DFT results

OsO$_2$Cl$_2$ (#139), two-dimensional (2D) nanosheet, number of layers: 2
functional: rMS-RPBEl
remark: doubtful
density of states within about 0.2 eV of the Fermi level: 0.937 states/eV per atom
largest spin moment on one atom: 0.000 μB

tetragonal BaPdAlSi2 (1 0 0) (I-4m2), 6.4 Å film
functional: PBEsol+SOC
density of states within about 0.2 eV of the Fermi level: 0.572 states/eV per atom

MnPSe$_4$ (#12), two-dimensional (2D) nanosheet, 1L
functional: HSE06
density of states within about 0.2 eV of the Fermi level: 0.279 states/eV per atom
spin polarisation near the Fermi level: -4.32 %
largest spin moment on one atom: 3.493 μB

TaGeSb, (100) surface slab, ~7 Å thick, indexed on the ordered crystal's axes, outermost Ta replaced by V
functional: LDA
density of states within about 0.2 eV of the Fermi level: 0.684 states/eV per atom
spin polarisation near the Fermi level: 5.98 %
largest spin moment on one atom: 1.234 μB